DFT results

Compound	Space group	System	Theory	Theoretical bandgap [eV]
NaO3	Imm2	(010) surface, 13.5 Å film	HSE06	0.00
monoclinic Cu$_{2}$Sb$_{2}$S$_{5}$	C2/m	atomically thin sheet, thickness 1 layer	rVV10	0.00
monoclinic Cu$_{4}$Zn$_{3}$	C2/m	-	HSE06	0.00
orthorhombic Li$_{2}$TlCl$_{3}$(010) surface	Immm	10.2 Å slab	r2SCAN+SOC	4.04